Relaxed structures from a DFT study of a C dangling bond (backed by three Si) near the interface of Al2O3 on 4H-SiC(0001)

They can include metastable forms and reference structures, such as a clean host or a free molecule. Learned potentials proposed many of the starting structures, and made any amorphous part.

A reaction's end (Al50C75H4O81Si75), relaxed in r2SCAN:
285
Lattice="11.0974 0 0 -0.4268 11.0892 0 0.2194 0.2714 24.2736" pbc="T T T"
C 8.182 0.84 0.132
C 0.472 8.291 0.148
C 10.359 3.146 0.21
C 7.34 3.805 0.184
C 4.314 4.513 0.177
C 6.488 6.74 0.172
C 0.06 0.149 0.292
C 5.19 1.598 0.297
C 8.689 8.977 0.259
C 5.575 9.761 0.308
C 2.602 10.568 0.339
C 2.243 2.404 0.375
C 1.319 5.322 0.352
C 9.483 6.048 0.399
C 3.514 7.626 0.358
Si 8.632 2.583 0.772
Si 5.619 3.29 0.816
Si 4.774 6.243 0.784
Si 1.735 7.1 0.83
Si 6.932 8.468 0.778
Si 6.48 0.474 0.89
Si 0.489 1.901 0.871
Si 7.749 5.51 0.867
Si 0.886 9.982 0.893
Si 9.009 10.75 0.872
Si 3.572 1.178 0.982
Si 2.664 4.127 0.977
Si 10.733 4.809 1.035
Si 9.943 7.764 0.964
Si 3.893 9.319 1.012
C 8.618 2.588 2.715
C 4.759 6.295 2.714
C 1.78 7.046 2.749
C 6.907 8.514 2.695
C 6.492 0.384 2.784
C 3.483 1.134 2.844
C 0.507 1.865 2.77
C 5.627 3.351 2.757
C 2.634 4.096 2.832
C 7.747 5.542 2.761
C 9.904 7.773 2.82
C 3.908 9.297 2.847
C 0.927 9.988 2.782
C 9.035 10.728 2.764
C 10.739 4.809 2.866
Si 1.776 0.628 3.418
Si 9.885 1.369 3.39
Si 6.909 2.117 3.386
Si 3.934 2.862 3.432
Si 0.931 3.574 3.447
Si 9.015 4.302 3.414
Si 6.037 5.061 3.388
Si 3.065 5.824 3.406
Si 0.085 6.544 3.443
Si 8.176 7.269 3.386
Si 5.198 8.016 3.374
Si 2.198 8.762 3.43
Si 10.314 9.505 3.418
Si 7.33 10.235 3.389
Si 4.357 11.008 3.451
C 1.771 0.613 5.31
C 9.882 1.36 5.293
C 6.9 2.099 5.29
C 3.916 2.844 5.321
C 0.927 3.568 5.327
C 9.022 4.307 5.306
C 6.038 5.062 5.29
C 3.058 5.805 5.303
C 0.076 6.532 5.322
C 8.172 7.271 5.284
C 5.193 8.009 5.279
C 2.2 8.746 5.317
C 10.312 9.495 5.304
C 7.324 10.218 5.287
C 4.341 10.976 5.327
Si 6.477 0.369 5.922
Si 3.48 1.113 5.933
Si 0.493 1.84 5.934
Si 8.596 2.585 5.928
Si 5.626 3.335 5.925
Si 2.634 4.072 5.937
Si 10.735 4.8 5.935
Si 7.744 5.545 5.92
Si 4.765 6.288 5.926
Si 1.779 7.021 5.948
Si 9.881 7.765 5.921
Si 6.894 8.498 5.921
Si 3.914 9.241 5.931
Si 0.92 9.978 5.935
Si 9.027 10.721 5.92
C 6.464 0.354 7.805
C 3.476 1.1 7.814
C 0.493 1.829 7.818
C 8.588 2.575 7.817
C 5.623 3.325 7.814
C 2.628 4.058 7.825
C 10.731 4.789 7.82
C 7.749 5.539 7.806
C 4.759 6.277 7.816
C 1.772 7.003 7.832
C 9.877 7.755 7.8
C 6.885 8.489 7.807
C 3.906 9.229 7.824
C 0.921 9.959 7.816
C 9.023 10.712 7.805
Si 11.164 0.096 8.439
Si 8.158 0.842 8.439
Si 5.19 1.593 8.427
Si 2.203 2.329 8.446
Si 10.299 3.054 8.435
Si 4.339 4.549 8.448
Si 9.453 6.034 8.445
Si 0.484 8.231 8.449
Si 8.591 8.981 8.436
Si 7.324 3.828 8.459
Si 1.339 5.274 8.463
Si 6.47 6.761 8.455
Si 3.479 7.503 8.46
Si 5.614 9.719 8.462
Si 2.622 10.463 8.452
C 8.136 0.823 10.335
C 5.183 1.592 10.299
C 10.283 3.027 10.313
C 4.335 4.532 10.348
C 9.462 6.034 10.32
C 6.47 6.747 10.337
C 0.484 8.209 10.339
C 8.581 8.975 10.313
C 10.738 11.16 10.326
C 2.205 2.322 10.354
C 7.328 3.831 10.381
C 1.33 5.245 10.372
C 3.465 7.492 10.358
C 5.603 9.708 10.37
C 2.616 10.461 10.354
Si 3.489 1.097 10.944
Si 0.484 1.805 10.908
Si 8.573 2.539 10.896
Si 5.623 3.303 10.937
Si 2.629 4.041 10.948
Si 9.008 10.687 10.905
Si 6.423 0.348 10.977
Si 10.69 4.758 10.959
Si 7.782 5.577 11.03
Si 4.769 6.266 10.956
Si 1.753 6.967 10.956
Si 9.861 7.754 10.953
Si 6.881 8.463 10.999
Si 3.896 9.216 10.962
Si 0.916 9.921 10.961
H 0.511 1.764 12.385
H 4.743 6.237 12.447
O 10.55 4.639 12.541
O 9.073 10.728 12.544
O 6.222 0.454 12.627
O 3.617 1.166 12.622
O 8.464 2.446 12.563
O 5.599 3.184 12.613
O 2.772 4.013 12.631
O 1.799 6.915 12.609
O 9.734 7.898 12.607
O 6.907 8.319 12.597
O 3.818 9.324 12.605
O 0.897 9.715 12.607
O 7.961 5.727 12.66
Al 8.079 7.4 13.547
Al 4.264 10.882 13.499
Al 4.01 2.851 13.55
Al 6.89 2.254 13.698
Al 9.342 4.011 13.664
Al 1.966 8.444 13.672
Al 10.12 9.403 13.683
Al 9.563 0.995 13.784
Al 2.536 5.323 13.969
O 10.321 2.558 14.192
O 10.447 11.058 14.453
O 7.955 0.967 14.611
O 5.065 1.799 14.621
O 7.697 3.691 14.572
O 8.66 8.868 14.615
O 2.699 10.066 14.605
O 3.91 4.282 14.748
O 2.84 6.98 14.715
O 0.432 8.704 14.735
O 2.015 1.568 14.921
Al 1.07 10.949 14.875
O 1.24 4.448 14.98
O 9.716 5.151 15.047
Al 0.703 2.694 15.116
O 5.139 10.396 15.14
O 7.605 6.76 15.229
Al 7.912 5.058 15.7
Al 6.675 11.112 15.778
Al 0.084 5.392 15.968
Al 3.798 9.502 16.034
Al 8.124 8.314 16.212
Al 4.7 1.24 16.26
Al 4.399 4.259 16.435
Al 2.788 7.049 16.473
Al 0.323 8.527 16.547
O 0.905 6.798 16.586
O 0.58 10.532 16.622
O 10.983 2.252 16.708
O 6.181 4.277 16.759
O 4.494 7.901 16.771
O 2.256 8.752 16.789
O 6.369 1.295 16.893
O 7.34 9.938 16.897
O 3.991 2.632 17.147
O 9.676 8.415 17.134
O 3.481 10.954 17.086
O 3.204 5.412 17.229
O 8.816 4.93 17.319
Al 0.253 0.772 17.588
O 0.283 4.605 17.619
Al 6.841 2.858 17.686
O 7.261 7.354 17.688
Al 10.013 3.44 17.788
Al 1.911 10.206 17.893
O 8.512 2.486 18.104
Al 5.595 7.685 18.133
Al 8.576 6.353 18.343
Al 1.839 5.03 18.367
O 1.856 0.843 18.452
Al 3.219 1.965 18.601
O 9.642 11.114 18.566
O 0.527 9.005 18.669
Al 7.072 10.229 18.672
O 5.523 9.358 18.865
Al 9.83 9.006 18.972
O 2.308 3.422 19.157
O 10.584 2.56 19.332
O 6.121 3.356 19.335
O 2.817 9.486 19.273
O 5.216 6.37 19.428
O 9.774 7.141 19.36
O 4.542 1.04 19.503
Al 9.139 1.344 19.453
O 7.315 0.706 19.574
O 1.728 6.343 19.558
O 8.112 9.213 19.61
Al 4.268 10.341 19.609
O 8.03 5.47 19.771
Al 6.381 5.022 19.923
Al 1.605 8.266 19.913
Al 0.974 2.83 20.196
Al 5.921 1.947 20.454
Al 9.422 6.275 20.899
Al 4.26 6.749 20.943
O 10.102 9.55 20.938
O 1.548 1.369 21.077
O 9.602 0.925 21.211
O 0.715 4.246 21.183
O 2.789 7.699 21.225
Al 1.625 5.889 21.41
Al 8.408 9.136 21.415
O 4.359 10.064 21.355
O 3.482 5.272 21.539
O 1.232 9.524 21.484
Al 10.84 11.182 21.476
O 4.472 2.489 21.569
O 0.008 6.981 21.592
O 7.279 2.277 21.735
O 8.243 7.342 21.721
O 5.609 7.637 21.711
O 6.419 5.014 21.768
O 9.288 4.715 21.988
O 7.072 10.189 22.047
Al 3.033 1.476 22.156
Al 2.847 9.392 22.158
Al 8.221 0.829 22.394
Al 5.517 9.276 22.45
Al 7.701 3.887 22.488
Al 6.831 6.661 22.519
Al -0.074 8.609 22.467
Al 4.093 3.982 22.638
Al 10.897 4.271 22.726
O 0.346 0.368 23.144
O 9.318 9.18 23.113
O 2.789 11.021 23.091
O 2.646 2.878 23.167
O 1.235 5.388 23.195
O 3.905 8.524 23.291
H 9.748 6.357 23.583
H 5.623 10.646 23.676

A reaction's end (Al50C75H4O81Si75), relaxed in r2SCAN:
285
Lattice="11.0974 0 0 -0.4268 11.0892 0 0.2194 0.2714 24.2736" pbc="T T T"
C 8.212 0.86 0.042
C 10.325 3.091 0.224
C 7.292 3.736 0.209
C 4.268 4.425 0.185
C 6.459 6.644 0.226
C 0.409 8.202 0.205
C 5.554 9.603 0.198
C 0 0.089 0.284
C 5.139 1.497 0.29
C 3.405 7.491 0.282
C 8.637 8.899 0.252
C 2.554 10.464 0.291
C 2.199 2.326 0.365
C 1.278 5.232 0.376
C 9.433 5.973 0.427
Si 8.617 2.575 0.799
Si 5.571 3.2 0.82
Si 4.717 6.166 0.773
Si 6.86 8.378 0.807
Si 6.247 0.219 0.895
Si 0.446 1.836 0.876
Si 7.702 5.437 0.905
Si 1.678 7.008 0.869
Si 3.873 9.184 0.909
Si 0.838 9.894 0.884
Si 8.952 10.651 0.85
Si 3.507 1.075 0.959
Si 2.622 4.043 0.996
Si 9.887 7.691 0.988
Si 10.693 4.747 1.053
C 8.578 2.514 2.721
C 4.713 6.216 2.712
C 6.88 8.424 2.723
C 8.98 10.663 2.743
C 6.443 0.275 2.76
C 3.436 1.048 2.827
C 0.466 1.795 2.772
C 5.581 3.264 2.752
C 2.595 4.015 2.845
C 7.709 5.461 2.791
C 1.725 6.959 2.777
C 9.854 7.698 2.842
C 3.86 9.193 2.783
C 0.881 9.918 2.776
C 10.696 4.735 2.884
Si 1.732 0.552 3.418
Si 9.846 1.297 3.39
Si 6.862 2.029 3.367
Si 3.892 2.776 3.432
Si 8.975 4.23 3.435
Si 5.993 4.982 3.391
Si 3.023 5.748 3.416
Si 8.136 7.191 3.413
Si 5.157 7.935 3.367
Si 2.155 8.682 3.415
Si 10.27 9.433 3.415
Si 7.289 10.142 3.393
Si 4.295 10.903 3.431
Si 0.89 3.503 3.459
Si 0.037 6.472 3.464
C 1.736 0.548 5.309
C 9.849 1.293 5.292
C 6.864 2.022 5.277
C 3.882 2.77 5.319
C 0.892 3.502 5.335
C 8.987 4.237 5.321
C 6.001 4.991 5.293
C 3.025 5.735 5.311
C 0.037 6.466 5.339
C 8.138 7.201 5.304
C 5.156 7.941 5.277
C 2.166 8.681 5.308
C 10.275 9.433 5.303
C 7.291 10.151 5.288
C 4.303 10.899 5.311
Si 6.441 0.297 5.919
Si 3.447 1.044 5.931
Si 0.46 1.776 5.939
Si 8.561 2.514 5.93
Si 5.593 3.264 5.923
Si 2.603 4.004 5.941
Si 10.702 4.735 5.949
Si 7.708 5.478 5.931
Si 4.732 6.222 5.931
Si 1.746 6.957 5.95
Si 9.847 7.704 5.933
Si 6.859 8.431 5.927
Si 3.878 9.17 5.93
Si 0.888 9.913 5.935
Si 8.993 10.658 5.925
C 6.434 0.294 7.805
C 3.451 1.042 7.814
C 0.467 1.775 7.823
C 8.56 2.517 7.819
C 5.599 3.267 7.811
C 2.604 4.001 7.827
C 10.706 4.734 7.83
C 7.723 5.485 7.813
C 4.736 6.222 7.821
C 1.748 6.948 7.833
C 9.852 7.706 7.81
C 6.859 8.433 7.815
C 3.877 9.172 7.824
C 0.895 9.903 7.819
C 8.995 10.658 7.809
Si 8.129 0.788 8.445
Si 5.165 1.539 8.431
Si 10.272 3.001 8.443
Si 4.316 4.494 8.448
Si 8.565 8.931 8.447
Si 10.712 11.131 8.441
Si 2.18 2.275 8.453
Si 7.3 3.776 8.462
Si 1.32 5.222 8.465
Si 9.428 5.986 8.45
Si 6.447 6.707 8.466
Si 3.454 7.447 8.463
Si 0.463 8.176 8.457
Si 5.585 9.661 8.466
Si 2.599 10.411 8.457
C 8.111 0.782 10.341
C 5.168 1.551 10.302
C 10.263 2.987 10.325
C 4.319 4.487 10.344
C 9.447 6.002 10.322
C 8.564 8.938 10.325
C 10.719 11.117 10.324
C 2.19 2.279 10.363
C 7.312 3.797 10.379
C 1.322 5.205 10.369
C 6.456 6.703 10.354
C 3.447 7.442 10.36
C 0.474 8.163 10.351
C 5.577 9.655 10.373
C 2.601 10.422 10.361
Si 0.466 1.762 10.909
Si 8.546 2.504 10.904
Si 5.611 3.265 10.935
Si 10.683 4.729 10.947
Si 8.989 10.656 10.917
Si 6.398 0.295 10.985
Si 3.481 1.063 10.963
Si 2.616 4.002 10.957
Si 7.778 5.54 11.044
Si 4.753 6.218 10.957
Si 1.743 6.919 10.974
Si 9.85 7.723 10.968
Si 6.865 8.423 11.008
Si 3.869 9.164 10.965
Si 0.899 9.883 10.956
H 0.496 1.713 12.384
H 4.717 6.19 12.45
O 10.583 4.677 12.531
O 6.181 0.349 12.617
O 3.629 1.147 12.64
O 8.429 2.448 12.565
O 5.597 3.191 12.607
O 2.768 4.015 12.638
O 1.832 6.873 12.639
O 9.746 7.9 12.622
O 6.907 8.29 12.608
O 3.749 9.253 12.619
O 0.886 9.689 12.602
O 9.073 10.741 12.552
O 8.003 5.703 12.676
Al 4.254 10.83 13.484
Al 3.991 2.888 13.579
Al 8.118 7.438 13.564
Al 9.352 4.125 13.66
Al 2.016 8.494 13.678
Al 10.179 9.445 13.696
Al 9.574 1.059 13.754
Al 6.904 2.366 13.755
Al 2.564 5.437 13.927
O 10.329 2.639 14.129
O 10.504 11.141 14.404
O 7.97 1.035 14.607
O 5.14 1.939 14.642
O 7.739 3.776 14.595
O 8.704 8.924 14.62
O 2.726 10.164 14.601
O 3.938 4.397 14.734
O 2.895 7.099 14.728
O 2.062 1.727 14.842
O 0.477 8.756 14.773
O 1.27 4.58 14.95
Al 1.121 11.096 14.86
Al 0.717 2.834 15.033
O 9.766 5.247 15.049
O 5.175 10.447 15.129
O 7.626 6.832 15.243
Al 7.944 5.146 15.73
Al 6.699 11.177 15.775
Al 0.144 5.517 15.971
Al 3.844 9.619 16.063
Al 8.157 8.39 16.223
Al 4.761 1.393 16.262
Al 4.455 4.409 16.417
Al 2.854 7.173 16.488
O 10.991 2.405 16.613
O 0.99 6.905 16.63
Al 0.389 8.631 16.597
O 0.622 10.705 16.602
O 6.248 4.396 16.755
O 4.546 8.01 16.83
O 2.328 8.895 16.842
O 6.422 1.388 16.896
O 7.375 10.014 16.901
O 3.5 11.126 17.023
O 4.071 2.79 17.143
O 9.717 8.468 17.144
O 8.896 5.067 17.314
O 3.267 5.545 17.268
Al 0.27 0.968 17.556
O 0.36 4.721 17.626
Al 6.876 2.959 17.687
Al 10.066 3.579 17.732
O 7.302 7.447 17.721
Al 1.946 10.455 17.846
O 8.561 2.628 18.065
Al 5.639 7.784 18.213
O 1.879 1.111 18.378
Al 1.891 5.176 18.412
Al 8.652 6.474 18.359
O 9.692 11.21 18.508
Al 3.307 2.133 18.593
O 0.593 9.076 18.611
Al 7.134 10.313 18.681
O 5.557 9.486 18.902
Al 9.91 9.077 18.963
O 10.687 2.602 19.193
O 2.397 3.569 19.208
Al 9.195 1.455 19.348
O 6.182 3.468 19.347
O 2.711 9.998 19.343
O 9.832 7.24 19.415
O 4.634 1.191 19.473
O 5.367 6.472 19.529
O 7.422 0.809 19.552
O 8.2 9.302 19.607
O 1.705 6.441 19.681
Al 4.317 10.475 19.677
O 8.144 5.504 19.764
Al 1.789 8.425 19.828
Al 6.481 5.124 19.944
Al 1.045 2.822 20.124
Al 5.928 2.075 20.464
O 3.379 8.134 20.62
Al 9.443 6.284 20.918
O 10.209 9.682 20.956
O 9.711 1.155 21.125
O 1.587 1.354 21.056
Al 4.429 6.9 21.078
O 0.686 4.174 21.184
Al 1.526 5.807 21.427
Al 8.518 9.171 21.4
O 4.504 10.345 21.446
O 1.36 9.114 21.512
Al 10.811 11.321 21.465
O 4.455 2.59 21.572
O 3.436 5.468 21.612
O 7.277 2.355 21.745
O 11.032 6.845 21.728
O 8.278 7.386 21.699
O 6.449 5.154 21.784
O 5.732 7.908 21.868
O 9.261 4.696 22.016
O 7.287 10.376 21.969
Al 3.018 9.332 22.05
Al 8.345 0.95 22.228
Al 3.089 1.444 22.153
Al 7.667 3.968 22.517
Al -0.012 8.52 22.52
Al 5.754 9.635 22.495
Al 3.973 4.053 22.63
Al 6.881 6.795 22.573
Al 10.855 4.209 22.731
O 2.718 10.936 23.042
O 0.301 0.341 23.139
O 3.5 8.025 23.126
O 9.34 9.121 23.119
O 2.611 2.824 23.163
O 1.225 5.263 23.22
H 9.706 6.289 23.613
H 7.401 1.359 23.934

A reaction's end (Al50C75H4O81Si75), relaxed in r2SCAN:
285
Lattice="11.0974 0 0 -0.4268 11.0892 0 0.2194 0.2714 24.2736" pbc="T T T"
C 8.163 0.803 0.11
C 5.141 1.548 0.24
C 10.319 3.082 0.222
C 7.315 3.756 0.198
C 4.277 4.477 0.197
C 6.461 6.662 0.239
C 0.423 8.217 0.205
C 5.564 9.631 0.174
C 0.044 0.093 0.296
C 3.415 7.514 0.32
C 8.66 8.92 0.262
C 2.577 10.476 0.301
C 2.208 2.341 0.369
C 1.264 5.256 0.361
C 9.439 5.989 0.423
Si 6.413 0.324 0.735
Si 8.597 2.519 0.781
Si 5.627 3.2 0.795
Si 6.873 8.425 0.797
Si 3.541 1.097 0.948
Si 0.451 1.84 0.883
Si 7.716 5.449 0.909
Si 4.753 6.279 0.893
Si 1.68 7.03 0.878
Si 3.91 9.227 0.917
Si 0.864 9.907 0.894
Si 8.978 10.694 0.852
Si 2.573 4.071 0.98
Si 10.68 4.747 1.047
Si 9.898 7.709 0.988
C 6.455 0.307 2.704
C 8.588 2.531 2.717
C 5.59 3.297 2.728
C 6.894 8.451 2.719
C 3.455 1.067 2.815
C 0.481 1.813 2.775
C 2.616 4.041 2.822
C 7.723 5.481 2.792
C 4.731 6.247 2.763
C 1.735 6.977 2.782
C 9.869 7.715 2.842
C 3.88 9.215 2.789
C 0.9 9.932 2.782
C 9.011 10.678 2.752
C 10.707 4.751 2.877
Si 6.873 2.035 3.347
Si 1.751 0.568 3.413
Si 9.856 1.312 3.389
Si 3.908 2.792 3.416
Si 8.986 4.24 3.43
Si 6.017 4.998 3.402
Si 3.028 5.771 3.427
Si 8.149 7.216 3.41
Si 5.18 7.979 3.388
Si 2.175 8.704 3.418
Si 10.286 9.452 3.419
Si 7.299 10.183 3.368
Si 4.334 10.932 3.405
Si 0.9 3.519 3.452
Si 0.045 6.488 3.464
C 1.75 0.564 5.305
C 9.861 1.311 5.292
C 6.872 2.042 5.266
C 3.894 2.79 5.306
C 0.907 3.52 5.328
C 9 4.254 5.317
C 6.015 5.007 5.296
C 3.035 5.751 5.314
C 0.048 6.481 5.338
C 8.149 7.22 5.303
C 5.171 7.963 5.286
C 2.181 8.696 5.31
C 10.289 9.447 5.307
C 7.302 10.173 5.277
C 4.318 10.918 5.298
Si 6.452 0.316 5.91
Si 3.462 1.059 5.921
Si 0.473 1.792 5.934
Si 8.57 2.531 5.923
Si 5.605 3.278 5.918
Si 2.615 4.019 5.939
Si 10.713 4.75 5.945
Si 7.723 5.496 5.929
Si 4.745 6.24 5.931
Si 9.858 7.72 5.933
Si 6.874 8.456 5.925
Si 3.891 9.194 5.928
Si 0.901 9.929 5.933
Si 9.003 10.674 5.918
Si 1.755 6.975 5.951
C 6.444 0.31 7.799
C 3.462 1.057 7.807
C 0.477 1.789 7.818
C 8.568 2.531 7.814
C 5.608 3.281 7.807
C 2.614 4.014 7.824
C 10.715 4.747 7.827
C 7.733 5.499 7.811
C 4.745 6.237 7.819
C 1.757 6.962 7.833
C 9.861 7.719 7.809
C 6.87 8.45 7.813
C 3.887 9.189 7.823
C 0.905 9.917 7.818
C 9.004 10.672 7.805
Si 8.138 0.801 8.44
Si 5.174 1.552 8.426
Si 2.19 2.287 8.447
Si 10.281 3.013 8.438
Si 4.326 4.508 8.445
Si 9.437 5.998 8.45
Si 8.575 8.945 8.444
Si 10.72 11.145 8.438
Si 7.309 3.788 8.458
Si 1.327 5.235 8.463
Si 6.457 6.722 8.461
Si 3.463 7.463 8.46
Si 0.471 8.19 8.455
Si 5.595 9.677 8.463
Si 2.607 10.426 8.454
C 8.118 0.792 10.337
C 5.174 1.562 10.299
C 10.269 2.997 10.32
C 4.326 4.499 10.341
C 9.454 6.01 10.322
C 6.463 6.714 10.348
C 0.48 8.174 10.349
C 8.571 8.948 10.322
C 10.725 11.128 10.322
C 2.196 2.29 10.358
C 7.319 3.806 10.376
C 1.326 5.215 10.368
C 3.454 7.454 10.358
C 5.585 9.668 10.37
C 2.607 10.433 10.359
Si 0.473 1.772 10.907
Si 8.553 2.513 10.901
Si 5.618 3.276 10.929
Si 10.687 4.736 10.949
Si 8.995 10.665 10.912
Si 6.405 0.309 10.982
Si 3.486 1.073 10.958
Si 2.622 4.011 10.951
Si 7.782 5.55 11.04
Si 4.76 6.23 10.955
Si 1.748 6.93 10.97
Si 9.855 7.731 10.965
Si 6.871 8.434 11.005
Si 3.877 9.176 10.961
Si 0.905 9.892 10.957
H 0.504 1.726 12.382
H 4.726 6.201 12.447
O 10.577 4.668 12.534
O 9.073 10.738 12.548
O 6.188 0.373 12.617
O 3.629 1.157 12.637
O 8.437 2.45 12.564
O 5.604 3.196 12.602
O 2.772 4.018 12.633
O 1.827 6.878 12.633
O 9.744 7.9 12.62
O 6.908 8.297 12.605
O 3.765 9.266 12.613
O 0.887 9.692 12.603
O 7.995 5.709 12.672
Al 4.253 10.838 13.48
Al 4.009 2.895 13.563
Al 8.109 7.429 13.56
Al 6.901 2.343 13.744
Al 9.351 4.099 13.662
Al 2.003 8.484 13.678
Al 10.164 9.434 13.694
Al 9.57 1.044 13.758
Al 2.552 5.418 13.932
O 10.327 2.619 14.142
O 10.486 11.12 14.416
O 7.966 1.019 14.606
O 5.131 1.926 14.632
O 7.731 3.758 14.592
O 8.694 8.91 14.621
O 2.715 10.138 14.597
O 3.933 4.384 14.732
O 2.878 7.076 14.727
O 0.466 8.748 14.771
O 2.041 1.683 14.876
Al 1.101 11.057 14.87
O 1.264 4.548 14.96
Al 0.709 2.799 15.059
O 9.757 5.223 15.053
O 5.162 10.441 15.128
O 7.621 6.816 15.24
Al 7.938 5.128 15.725
Al 6.692 11.164 15.774
Al 0.132 5.485 15.977
Al 3.827 9.597 16.053
Al 4.743 1.365 16.248
Al 8.149 8.372 16.222
Al 4.441 4.383 16.417
Al 2.837 7.148 16.486
O 10.968 2.371 16.638
O 0.97 6.879 16.628
Al 0.371 8.606 16.596
O 0.593 10.664 16.615
O 6.232 4.376 16.755
O 4.532 7.984 16.819
O 2.311 8.867 16.833
O 6.406 1.371 16.885
O 7.365 9.997 16.9
O 3.476 11.101 17.013
O 4.053 2.763 17.134
O 9.704 8.452 17.149
O 8.879 5.039 17.321
O 3.251 5.518 17.266
Al 0.245 0.926 17.569
O 0.343 4.688 17.632
Al 6.859 2.937 17.68
O 7.295 7.425 17.717
Al 10.043 3.548 17.753
Al 1.931 10.416 17.848
O 8.536 2.602 18.092
Al 5.63 7.75 18.196
O 1.861 1.069 18.385
Al 1.879 5.136 18.409
Al 8.639 6.451 18.363
O 9.665 11.2 18.544
Al 3.294 2.089 18.581
O 0.581 9.046 18.62
Al 7.122 10.285 18.682
O 5.552 9.442 18.894
Al 9.9 9.058 18.974
O 10.647 2.59 19.235
O 2.385 3.53 19.202
O 6.159 3.434 19.343
O 2.72 9.924 19.324
O 4.631 1.137 19.427
Al 9.158 1.439 19.404
O 9.821 7.218 19.416
O 7.368 0.786 19.547
O 5.356 6.427 19.507
O 8.19 9.283 19.614
O 1.695 6.394 19.681
Al 4.313 10.434 19.662
O 8.126 5.493 19.775
Al 1.776 8.39 19.836
Al 6.471 5.084 19.942
Al 1.028 2.799 20.122
Al 5.952 1.993 20.417
O 3.346 8.05 20.653
Al 9.434 6.278 20.925
O 1.537 1.322 21.042
O 10.205 9.679 20.958
Al 4.444 6.843 21.055
O 9.62 1.136 21.199
O 0.694 4.149 21.194
Al 1.507 5.792 21.423
Al 8.509 9.185 21.412
O 4.483 10.286 21.426
Al 11.16 0.242 21.494
O 4.396 2.471 21.513
O 1.363 9.086 21.514
O 3.467 5.388 21.622
O 7.232 2.348 21.739
O 11.027 6.839 21.727
O 8.286 7.388 21.722
O 6.431 5.139 21.793
O 5.724 7.868 21.849
O 9.257 4.685 22.009
O 7.255 10.359 21.959
Al 3.014 1.35 22.141
Al 3.02 9.272 22.062
Al 8.248 0.947 22.379
Al 3.915 3.877 22.52
Al 7.663 3.942 22.508
Al -0.014 8.525 22.521
Al 5.74 9.604 22.488
Al 6.886 6.791 22.578
Al 10.844 4.189 22.73
O 2.739 10.884 23.049
O 0.393 0.361 23.146
O 2.59 2.775 23.15
O 9.353 9.156 23.121
O 1.226 5.261 23.21
O 3.528 7.986 23.157
H 4.634 5.336 23.545
H 9.711 6.3 23.608
